Computed values

With HSE06 on r²SCAN geometries, we obtain for an O atom (bonded to 2 In and 1 Ga; 2.93 Å from the defect) at interstitial H (charge +1; as a hydroxyl; nearest metals In at 2.6 Å, In at 2.6 Å, Ga at 2.8 Å, Zn at 3.1 Å and In at 3.1 Å) in low-density a-InGaZnO4 (ρ = 5.53 g/cm³) (remark: such values missed their lab check; a learned potential made the glass; includes a lasting rearrangement of the glass) a quadrupole coupling C_Q of ¹⁷O of 5.12 MHz. With r²SCAN, we obtain for a substitutional Sb dopant adjacent to an interstitial H atom in diamond cubic Si (μ_tot(q = +2) = 0 μB, μ_tot(q = +1) = 1 μB) (remark: one charge is never the lowest (negative U); the pair isn't bound at some charges) a mass-weighted displacement ΔQ between the charge states (+2/+1) of 0.71 amu^½ Å and a largest displacement of an atom between the charge states (+2/+1) of 0.12 Å. Calculations on 2-atom W cluster on α-SiO2(101) (cristobalite) with a surface F density of 4.9 nm⁻² (lowest-energy isomer identified, without surface reaction) with PBEsol (remark: the same calculation in r2SCAN+rVV10 missed its lab check; rests on an intact structure that is metastable against reacting with the surface; a cluster changed between flat and heaped in this method; the flat form isn't level) yield a binding energy per atom against isolated adatoms (positive if bound) of 3.18 eV, an energy to detach one atom as an isolated adatom of 6.36 eV, an energy per atom relative to the bulk metal of 5.89 eV and a binding energy per atom against free atoms (positive if bound) of 3.26 eV. With r²SCAN ΔSCF on r²SCAN+rVV10 geometries, we obtain for a C atom (in C2F3O2; bonded to 2 O and C) of the adsorbed product of the step OH* + CF3COOH → O2CCF3* + H2O on hydroxylated anatase TiO2 (001) facet with 4.7 singly coordinated OH groups per nm² (adsorbate coverage of 0.78 per nm²) (remark: not checked against measurements; the real surface's full reconstruction is left out; the product may have lower forms) an initial-state part of the C 1s shift (relative to C bonded to 2 O and C in gaseous CF3COOH) of 0.03 eV. Calculations on an O atom (neighbours Ga at 1.96 Å (which has 4 O), In at 2.12 Å (5 O), Zn at 2.13 Å (4 O), In at 2.16 Å (5 O)) in amorphous mixed oxide of indium, gallium and zinc in the atomic proportions 2:1:1 (pristine structure from quench run 2, 1 eV line broadening, absolute energy scale set by the measured peak of ZnO) with LAK with a full core hole on r²SCAN geometries (remark: not checked against measurements; a learned potential made the glass) yield a peak cross-section of the O K-edge absorption (1st of 3 peaks) of 0.82 Mb, a peak cross-section of the O K-edge absorption (2nd of 3 peaks) of 0.98 Mb and a peak cross-section of the O K-edge absorption (3rd of 3 peaks) of 0.39 Mb. With r²SCAN, we obtain for an interstitial F atom in Mo (space group Im-3m) (P_HF = P_H2 = 1 bar, solid solution only, compounds not considered) (remark: not checked against measurements) a log10 of the solubility in F atoms per host atom (100 °C) of -61.1, a log10 of the solubility in F atoms per host atom (400 °C) of -35.8 and a log10 of the solubility in F atoms per host atom (800 °C) of -23.9. Calculations on a Si atom (in C3H7Cl2Si; bonded to C and 2 Cl, and to Ti of the surface) of reacted Si(nPr)Cl3 (split into C3H7Cl2Si (on Ti) and Cl (on Ti)) on bare TiN(100) (coverage 0.86 per nm²) with r²SCAN ΔSCF on r²SCAN+rVV10 geometries (remark: not checked against measurements; other products may be lower) yield a core-level Si 2p3/2 binding-energy shift (relative to Si bonded to C and 3 Cl in gaseous Si(nPr)Cl3, after adding the adsorbate-free surface's work function) of -5.05 eV, an initial-state part of the Si 2p3/2 shift (relative to Si bonded to C and 3 Cl in gaseous Si(nPr)Cl3, after adding the adsorbate-free surface's work function) of -2.67 eV and a final-state (screening) part of the Si 2p3/2 shift (relative to Si bonded to C and 3 Cl in gaseous Si(nPr)Cl3, after adding the adsorbate-free surface's work function) of -2.38 eV. With PBEsol on r²SCAN+rVV10 geometries, we obtain for a slab model of the orthorhombic Pca21 Hf0.5Zr0.5O2 (100) surface (free-standing, 6 cation layers) (polar c axis, layer-by-layer Hf/Zr ordering, 3 adsorbed H2O per face per 26 Å² surface unit cell) (remark: not checked against measurements) an energy relative to the bulk monoclinic (P21/c) phase and free H2O at 0 K of -96.9 meV per cation and an energy of the crystal that it was cut from relative to the bulk monoclinic (P21/c) phase of 55.2 meV per cation. With r²SCAN, we obtain for an O atom (bonded to 1 In and 3 Zn; 2.70 Å from the defect) at an O vacancy holding one H (charge -1; as H on metal; the missing O was bonded to 1 In and 3 Zn; nearest metals Zn at 1.5 Å, Zn at 1.8 Å, In at 2.0 Å, Zn at 2.5 Å and Zn at 3.1 Å) in amorphous In-Zn oxide (In:Zn = 1:3) (remark: not checked against measurements; a learned potential made the glass; it may ionize in a larger cell; metals trap two of the electrons, and in HSE06 such forms are almost never as stable as charge +1; without the cell's charged background, about 0.2 eV higher per unit of positive charge; with the core hole its sign may differ) an initial-state O 1s binding-energy shift (relative to its element's mean in the defect-free film) of 0.20 eV and an initial-state O 1s binding-energy shift (relative to the same atom without the defect) of 0.01 eV. With HISS, we obtain for a missing O atom near the interface of SiO2 with 4H-SiC(1-100) (site in the amorphous SiO2 film, 5.5 Å off interface 2, CN = 2 (Si)) (remark: one site in one model; shallow levels aren't counted) a stable charge with the Fermi level at the VBM of 4H-SiC of 2 e and a stable charge with the Fermi level at the CBM of 4H-SiC of 0.00 e. Calculations on the complex formation step NH3 + [Ga(NH3)(H2O)5]³⁺ ⇌ [Ga(NH3)2(H2O)4]³⁺ + H2O in aqueous medium with ωB97M-V/SMD//B3LYP-D4 with no outer waters (remark: this method missed its lab check; the method's mean absolute error on like measurements is 8.1 log units) yield a log10 of the binding constant at 25 °C of 7.5 and a standard Gibbs energy of reaction at 25 °C of -42.8 kJ/mol. Calculations on HF adsorption complex on hydroxylated m-HfO2(-111) (2.3 terminal OH/nm², 2.3 bridging OH/nm², 2.3 H2O/nm²) (non-dissociative adsorption, θ = 0.76 nm⁻²) with rev-vdW-DF2//r²SCAN+rVV10 (remark: not checked against measurements; at best metastable, as a reacted form is lower in r2SCAN+rVV10) yield an adsorption energy (negative if bound) of -0.77 eV. Calculations on the gas-phase reaction Cr(CO)6 → Cr(CO)5 + CO with CCSD(T)//PBE0-D3(BJ) yield a bond dissociation enthalpy at 298 K of 177.6 kJ/mol. Calculations on ZrO2 in the monoclinic P21/c phase with cation-site fractions of 6.25% La and 6.25% Gd and a compensating O-site vacancy fraction of 3.12% (zero stress, one Zr28La2Gd2O62 special quasirandom structure (SQS)) with LDA yield a mean static permittivity (at fixed strain) of 20.1, a lowest principal static permittivity (at fixed strain) of 17.3, a middle principal static permittivity (at fixed strain) of 20.6 and a highest principal static permittivity (at fixed strain) of 22.4. With r²SCAN + T-matrix and Boltzmann transport, we obtain for a Sb-on-B substitution in c-BP (defect charge +1, spin moment 1 μ_B, 1×10²⁰ defects per cm³, 300 K, BTE-RTA, phonon-electron scattering not included) (remark: this method missed its lab check on dopants that give free carriers; leaves out scattering by the defect's spin or reorientation) a phonon frequency (below which 50% of the heat is carried) of 6.0 THz and a phonon mean free path (below which 50% of the heat is carried) of 95 nm. With r²SCAN+rVV10, we obtain for tetrakis(dimethylamido)hafnium adsorbed on a full inhibitor layer of thiophene (bound by thiophene → C4H4S*; 2.5 per nm²), less one molecule per cell, on pristine Ru(0001) (1.57 nm² of surface per supercell) a shortest distance from the molecule's N to the surface's Ru of 2.33 Å, a shortest distance from the molecule's Hf to an inhibitor's S of 2.66 Å, a height of the precursor's Hf above the undisturbed layer's top heavy atom of 1.8 Å and a net Bader charge of the adsorbed molecule of 0.12 e. Calculations on [HfF2(OH)4]²⁻(aq) (octahedral structure, 2S + 1 = 1) with ωB97M-V/SMD//B3LYP-D4 with no outer waters yield a HOMO energy of -9.946 eV, a LUMO energy (may be a diffuse state) of 0.921 eV, a continuum solvation energy of -897.0 kJ/mol and a dipole moment (about the center of mass) of 4.30 D. Calculations on a (0001) slab in vacuum with 4 cation layers cleaved from bulk wurtzite AlN (space group P6_3mc) (2×2 cell, with 1 × (N³⁻ added on the positive face and N³⁻ taken off on the negative face) per 33 Å² cell) with r²SCAN+rVV10 (remark: not checked against measurements; unsure, as the film's gap is nearly or fully closed in r2SCAN+rVV10) yield a surface energy (mean of both faces) of 3.59 J/m², an energy relative to the bulk wurtzite (P63mc) phase of 934.4 meV per cation and a vacuum level at the polarization's positive face minus that at its negative face of -0.03 eV. With r²SCAN ΔSCF, we obtain for an O atom (neighbours Ga at 1.86 Å (which has 5 O), Zn at 2.00 Å (5 O), In at 2.20 Å (6 O), Zn at 2.40 Å (4 O); 2.91 Å from the defect) at interstitial H (charge -1; as H on metal; nearest metals Zn at 1.6 Å, Ga at 2.2 Å, Zn at 2.7 Å, Ga at 2.9 Å and In at 3.0 Å) in amorphous In-Ga-Zn oxide (In:Ga:Zn = 1:3:2) (remark: not checked against measurements; a learned potential made the glass; usually not the lowest form at this charge; without the cell's charged background, about 0.2 eV higher per unit of positive charge) a core-level O 1s binding-energy shift (relative to its element's mean in the defect-free film) of -0.12 eV. Calculations on the reactant complex of the gas-phase ligand exchange MoH2Cp2 + AlCl3 → MoHCp2Cl + AlHCl2 (multiplicity: singlet) with ωB97M-V//ωB97X-D3(BJ) (remark: not checked against measurements) yield an enthalpy at 298 K relative to the separated reactants of -142.3 kJ/mol. With a mean-field microkinetic model on optB88-vdW//rev-vdW-DF2 (worse than guessing on published processes), we obtain for thermal IrSi ALD on Si-terminated IrSi(011) (cell with b < a < c) with Ir(Me-AMD)(CO)2 as precursor and SiH4 as the subsequent co-reactant (doses: 10 Pa for 2 s then 100 Pa for 10 s, with 5 s purges, Me-amd: N,N'-dimethylacetamidinate) (remark: this model missed its lab check; growth from the precursor alone may be false; the precursor already loosens a ligand as it lands; the model has no sink for the precursor's carbon, so any that stays limits growth; unlimited, CVD-like growth from an endless supply of gas, off the film's composition, with solid C favoured; the amount may depend on the film's assumed reach) a net Ir growth per cycle (300 °C) of 420 atoms/nm² and a net Si growth per cycle (300 °C) of 700 atoms/nm². With r²SCAN with HSE06 band edges, we obtain for a Zr-on-Si substitution in alpha-Si3N4 (6c Wyckoff site, 4 N neighbors, mean distance 1.74 Å) (remark: less sure for a partly filled d or f shell; an unsure finite-size correction; the carriers may be the host's own; a charge may not be stable; the host's gap may be too narrow) a transition level above valence band (-1/-3) of 5.64 eV and a transition level below conduction band (-1/-3) of 0.50 eV. With rev-vdW-DF2, we obtain for the reaction CH3C(N)NCHO* → CH3C(N)NCO* + H* on Cu(111) (remark: not checked against measurements) a reaction energy (each species adsorbed separately) of 0.53 eV. Calculations on H at an interstitial site in amorphous Ga-Zn oxide (Ga:Zn = 1:1 at. ratio) (S7 (162-atom structural model)) with r²SCAN + transition-state theory (remark: a learned potential made the glass; not checked against measurements) yield a ratio of the proton's diffusivity to the deuteron's (at 100 °C) of 1.1, a ratio of the proton's diffusivity to the deuteron's (at 200 °C) of 1.2, a ratio of the proton's diffusivity to the deuteron's (at 300 °C) of 1.2 and a ratio of the proton's diffusivity to the deuteron's (at 400 °C) of 1.3. Calculations on an O vacancy (charge +1; the missing O was bonded to 3 In; nearest metals In at 1.9 Å, In at 2.1 Å, In at 2.7 Å, Zn at 3.2 Å and In at 3.6 Å) in amorphous mixed oxide of indium, gallium and zinc in the atomic proportions 3:1:1 with LAK on r²SCAN geometries (remark: not checked against measurements; a learned potential made the glass; this form is never the stable one in HSE06) yield a standard deviation of the whole ESR pattern from In, Ga and H hyperfine splittings of 262.0 mT, a standard deviation of the whole ESR pattern from In, Ga and H hyperfine splittings (without the nucleus that adds most) of 156.6 mT and a participation ratio of the spin (as a share of a cell of about 170 atoms) of 0.053. Calculations on CH3CNC(CH2)CH2 adsorbed on Al-terminated θ-CuAl2(001) with rev-vdW-DF2 yield a shortest bond from adsorbate C to surface Al of 2.00 Å, a shortest bond from adsorbate N to surface Al of 1.93 Å, a longest C-C bond length within the adsorbate of 1.53 Å and a longest C-N bond length within the adsorbate of 1.49 Å. With ωB97M-V//ωB97X-D3(BJ), we obtain for the gas-phase dissociation B(CH2tBu)Cl2 → BCl2 + CH2tBu (remark: not checked against measurements) a bond dissociation energy at 0 K of 4.49 eV. With ωB97X-D3(BJ), we obtain for the gas-phase reaction Hf(CH3)2Cp2 + Si(OH)2(OSiH3)2 → Hf(OSi(OH)(OSiH3)2)(CH3)Cp2 + CH4 (second reactant: a molecular model of a geminal silanol; surface modeled: silica) an activation entropy at 298 K and 1 bar (from separated reactants, singlet path) of -229.6 J/(mol K) and a zero-point contribution to the activation enthalpy (from separated reactants, singlet path) of 5.0 kJ/mol. With ωB97M-V//ωB97X-D3(BJ), we obtain for gaseous PtMe (name: methylplatinum) (remark: not checked against measurements; spin-contaminated) a vertical ionization energy of 8.82 eV. With r²SCAN, we obtain for Cu interstitial in a-Y2O3 (averaged over cells with only the lowest-energy site of each counted) (remark: not checked against measurements; a learned potential made the glass; charge or spin leaves the guest in some cells) a transition level above valence band (+1/-1) of 3.35 eV. Calculations on the gas-phase dissociation Mo(EtCp)2H2⁺ → Mo(EtCp)H2 + EtCp⁺ with ωB97M-V//ωB97X-D3(BJ) (remark: not checked against measurements; a ground state's spin is unsure) yield a dissociation energy at 0 K of 6.88 eV. Calculations on Cl substituting for Ti at the coincidence interface of C54 TiSi2(001) with Si-terminated 3C-SiC(111) (solute coverage of one atom per 0.59 nm², surface unit cells matched 3:7, relative rotation 10.7°, 1.6% and 1% strain on SiC, a < b < c setting) with r²SCAN (remark: not checked against measurements; an idealized interface, with no sites tried inside the SiC; the two sides sheared, so it depends on the coverage) yield a free-surface segregation energy from a substitutional site in bulk TiSi2 (negative if bound) (solute on the TiSi2 fracture surface) of -6.02 eV.